Computed values

At the GGA-PBEsol level, BaPt2Zn2 (space group I4/mmm) shows an incompressibility of 94 GPa.